Calculated properties

- pristine molybdenum (110) substrate, O atom (in C5MoO5; bonded to C, and to 2 Mo of the surface) of the adsorbed product of the step Mo(CO)6 → Mo(CO)5* + CO*, coverage 0.89 per nm²: PBEsol ΔSCF on r2SCAN+rVV10 geometries (remark: not checked against measurements; the product may have lower forms) O 1s binding energy plus the adsorbate-free surface's work function, minus the 1s binding energy of O bonded to C in gaseous hexacarbonylmolybdenum -3.58 eV
- amorphous In-Ga-Zn oxide (In:Ga:Zn = 3:1:2), O atom (neighbours In at 2.10 Å (which has 5 O), In at 2.18 Å (6 O), In at 2.25 Å (5 O), In at 2.32 Å (5 O); 1.45 Å from the defect) at an O vacancy holding one H (charge -1; as H on metal; the missing O was bonded to 3 In and 1 Zn; nearest metals Zn at 1.7 Å, In at 2.1 Å, In at 2.4 Å, In at 2.5 Å and In at 3.5 Å): r2SCAN ΔSCF (remark: not checked against measurements; a learned potential made the glass; it may ionize in a larger cell; metals trap two of the electrons, and in HSE06 such forms are almost never as stable as charge +1; without the cell's charged background, about 0.2 eV higher per unit of positive charge) XPS chemical shift ΔEb of the O 1s level relative to its mean in the defect-free film -0.51 eV
- hydroxylated (1̄11) face of monoclinic-phase HfO₂ bearing 2.3 terminal and 2.3 bridging OH groups per square nanometer, O atom (in C9H21HfO3; bonded to C and Hf) of the adsorbed product of the step O-H* + Hf(OiPr)4 → O-Hf(OiPr)3* + iPrOH, coverage 0.76 per nm²: r2SCAN ΔSCF on r2SCAN+rVV10 geometries (remark: not checked against measurements; the product may have lower forms) core-level O 1s binding-energy shift (relative to O bonded to C and Hf in gaseous Hf(OiPr)4) -0.01 eV, initial-state part of the O 1s shift (relative to O bonded to C and Hf in gaseous Hf(OiPr)4) 0.96 eV, final-state (screening) part of the O 1s shift (relative to O bonded to C and Hf in gaseous Hf(OiPr)4) -0.97 eV
- a-SiO₂ functionalized with OH at 4.1 groups/nm², O atom (in C2F3O2; bonded to C, and to Si of the surface) of the adsorbed product of the step OH* + CF3COOH → O2CCF3* + H2O, coverage 0.69 per nm²: HSE06 ΔSCF on r2SCAN+rVV10 geometries (remark: not checked against measurements; one small patch, and a learned potential made the glass; the surface is metastable, as it has a lower form; the product may have lower forms) O 1s CLS vs. C-bonded O in gas-phase CF₃COOH 0.32 eV
- wurtzite ZnO, point defect As_O, charge -1, atom: O with 4 Zn at 1.95 to 2.00 Å, 3.4 Å from the defect: PBEsol ΔSCF on r2SCAN geometries (remark: such values missed their lab check) ΔEB(O 1s) relative to the perfect crystal -0.56 eV
- bare CoSi2(111), ending in a Si-Co-Si trilayer, O atom (in OH; bonded to H, and to Si of the surface) of reacted HCOOH (split into OH (on Si) and CHO (on Co and Si)), coverage 0.91 per nm²: RPBE ΔSCF on r2SCAN+rVV10 geometries (remark: not checked against measurements; other products may be lower) O 1s BE shift (adsorbate-free surface WF added, ref. O bound to H and C in HCOOH gas) -4.34 eV
- monoclinic ZrO₂ (P2₁/c), point defect Cl_O, charge +1, on the O site with 3 Zr at 2.05 to 2.16 Å, atom: O with 4 Zr at 2.05 to 2.29 Å, 4.4 Å from the defect: r2SCAN ΔSCF (remark: such values missed their lab check) O 1s XPS chemical shift vs. the equivalent site in the defect-free crystal 0.56 eV, O 1s BE shift referenced to the mean over O sites in the pristine host 0.78 eV, O 1s initial-state CLS vs. the equivalent site in defect-free bulk 0.50 eV, final-state contribution to the O 1s core-level shift relative to the same site in the perfect crystal 0.06 eV
- low-density amorphous InGaZnO₄ (5.53 g/cm³), O atom (neighbours Ga at 1.82 Å (which has 4 O), Ga at 1.89 Å (4 O), In at 2.18 Å (6 O); 2.99 Å from the defect) at an O vacancy holding one H (charge +1; as H on metal; the missing O was bonded to 1 Ga and 2 Zn; nearest metals Ga at 1.7 Å, Zn at 2.0 Å, Ga at 3.0 Å, Zn at 3.1 Å and Ga at 3.7 Å): HSE06 ΔSCF on r2SCAN geometries (remark: not checked against measurements; a learned potential made the glass; without the cell's charged background, about 0.2 eV higher per unit of positive charge) XPS chemical shift ΔEb of the O 1s level relative to its mean in the defect-free film 0.39 eV
- SiO2 on Si(001) (model 2), O atom (bonded to 2 Si at 1.62 to 1.64 Å with an angle of 144°; 3.5 Å from the defect's centre; 2.8 Å into the Si from the interface) at a regular Si-Si bond with added H (charge 0; spin moment 1 μB; 1.8 Å into the Si from the interface) in a stack: HSE06 ΔSCF (remark: atoms' shifts narrowly missed their lab check; one small model of the interface; the mean of any spin-split line; atoms move off their sites; the passivant doesn't stay bonded at the defect; the named bond stays whole, and another breaks) O 1s core-level shift (CLS) referenced to the same atom in the defect-free cell -0.15 eV
- amorphous indium gallium zinc oxide with an atomic ratio of In:Ga:Zn = 1:3:6, O atom (of a hydroxyl; neighbours Zn at 1.92 Å (which has 4 O), Zn at 2.05 Å (3 O); H at 0.982 Å; 0.98 Å from the defect) at interstitial H (charge -1; as a hydroxyl; nearest metals Zn at 2.5 Å, Zn at 2.5 Å, Zn at 2.6 Å, Zn at 2.8 Å and Zn at 3.0 Å): HSE06 ΔSCF on r2SCAN geometries (remark: a learned potential made the glass; it may ionize in a larger cell; metals trap two of the electrons, and in HSE06 such forms are almost never as stable as charge +1; without the cell's charged background, about 0.2 eV higher per unit of positive charge) XPS chemical shift ΔEb of the O 1s level relative to its mean in the defect-free film -0.16 eV
- amorphous In-Ga-Zn oxide (In:Ga:Zn = 3:2:1), O atom (of a hydroxyl; neighbours Ga at 2.05 Å (which has 6 O), In at 2.26 Å (5 O), In at 2.54 Å (5 O); H at 0.984 Å; 0.98 Å from the defect) at interstitial H (charge +1; as a hydroxyl; nearest metals Ga at 2.4 Å, In at 2.6 Å, Zn at 2.6 Å, Ga at 2.8 Å and In at 3.1 Å): r2SCAN ΔSCF (remark: a learned potential made the glass; without the cell's charged background, about 0.2 eV higher per unit of positive charge) XPS chemical shift ΔEb of the O 1s level relative to its mean in the defect-free film 1.19 eV
- HfO2 on Si(001), O atom (bonded to 3 Hf at 2.03 to 2.11 Å; 2.6 Å from the defect's centre; 5.2 Å into the amorphous HfO2 from the interface) at an O vacancy (charge 0; 4.2 Å into the amorphous HfO2 from the interface) in a stack: PBEsol ΔSCF on HSE06 geometries (remark: atoms' shifts narrowly missed their lab check; one small model of the interface) ΔEB(O 1s) referenced to the average line position inside the a-HfO₂ layer without the defect 0.30 eV, O 1s core-level shift in the initial-state approximation, relative to the average for atoms inside the amorphous HfO₂ in the absence of the defect 0.39 eV, final-state term in ΔEB(O 1s), taking the interior mean of the defect-free amorphous HfO₂ as zero -0.09 eV